Calculated properties

[r²SCAN+rVV10] (2×1)-reconstructed Si(100) surface with each dimer capped by one NH2 and one H and all NH2 on the same side of the row, band of the rock of NH2 bonded to Si (2 modes per cell) at the reacting site before the step N-H* + Hf(NEtMe)4 → N-Hf(NEtMe)3* + HNEtMe, lateral cell size 1.2 nm²: harmonic band position averaged over modes with intensities as weights = 874 1/cm, harmonic band position after H → D exchange = 663 1/cm
[r²SCAN+rVV10] hydroxylated (101) face of α-cristobalite SiO2 with 4.9 OH nm⁻² present as single silanols, band of the Si-O stretch of OH bonded to Si (mixed with the motion of the slab's own bonds; the higher in wavenumber of 2 such; 2 modes per cell) at the reacting site before the step O-HfCl3* + HCOOH → O-HfCl2(O2CH)* + HCl (earlier: HfCl4 binds at O-H and loses Cl as HCl), lateral cell size 1.6 nm² (remark: such values missed their lab check in r2SCAN+rVV10): harmonic band position averaged over modes with intensities as weights = 983 1/cm, harmonic band position after H → D exchange = 959 1/cm
[r²SCAN+rVV10] Si0.5Ge0.5(100)-(2×1) at 1 ML H coverage (one H on each dimer atom), band of the symmetric Hf-N stretch of N bonded to two C and Hf (mixed with the rock of CH3 bonded to N; symmetric N-C stretch of CH3 bonded to N; one mode per cell) at the reacting site after the step Si-H* + Hf(NMe2)4 → Si-Hf(NMe2)3* + HNMe2, lateral cell size 1.2 nm² (remark: one random arrangement of the alloy; the product may have lower forms): harmonic normal-mode frequency = 539 1/cm, harmonic band position after H → D exchange = 478 1/cm
[r²SCAN+rVV10] zinc-blende ZnS(110) with 1 ML of H2S (one per surface Zn), one-third dissociated into SH and H, gain peak (mostly the antisymmetric C-H stretch of CH3 bonded to Si) in the infrared difference spectrum (after less before, reacting groups only, field normal to the surface, 20 cm-1 line width) of the step S-H* + SiMe3(NMe2) → S-SiMe3* + HNMe2, lateral cell size 1.2 nm² (remark: the product may have lower forms): harmonic normal-mode frequency = 3095 1/cm
[r²SCAN+rVV10] adsorbate-free Cu(110), gain peak (mostly the antisymmetric C-H stretch of CH3 bonded to N) in the infrared difference spectrum (after less before, reacting groups only, field normal to the surface, 20 cm-1 line width) of the step SiMe3(NMe2) → SiMe3* + NMe2*, lateral cell size 1.1 nm² (remark: such values missed their lab check in r2SCAN+rVV10; the product may have lower forms): harmonic normal-mode frequency = 3004 1/cm
[r2SCAN] C in Fd-3m, Ge on C's site next to O on C's site, charge -1, C1 symmetry, local vibrational mode: the only one, mainly a stretch of C-O: mode frequency (harmonic) = 1464 1/cm, harmonic vibrational frequency with ¹⁸O substituted for ¹⁶O at the defect O atom = 1434 1/cm, harmonic frequency with ¹³C replacing one ¹²C atom 1.30 Å from the defect's O = 1436 1/cm
[rev-vdW-DF2] hydroxylated m-HfO2(-111) surface (OH coverage: 2.3 nm⁻² terminal, 2.3 nm⁻² bridging), band of the umbrella of CH3 bonded to S (one mode per cell) at the reacting site after the step OH* + MeSO3H → O3SMe* + H2O, lateral cell size 1.3 nm² (remark: such values missed their lab check in r2SCAN+rVV10; the product may have lower forms): harmonic normal-mode frequency = 1301 1/cm
[HSE06 at r²SCAN's lattice] cubic Y2O3 in Ia-3, interstitial H next to interstitial O, charge +1, C1 symmetry, local vibrational mode: the 2nd highest of 4, a bend or wag of H across its bond to O (remark: the structure may be metastable in r2SCAN): mode frequency (harmonic) = 972 1/cm